Calculated properties

orthorhombic SnZn<sub>5</sub>Sc<sub>6</sub> (space group Cmmm); LDA (remark: doubtful: it includes the strain energy of another functional's geometry); formation energy from the elements: -0.45 eV/atom